| crystal | space group | case | theory | near-Fermi-level density of states (DOS, window half-width ≈ 0.4 eV) [states/eV per atom] |
|---|---|---|---|---|
| ordered AlAs0.5P0.5 | P-6m2 | (1,1) superlattice | OFR2 | 0.214 |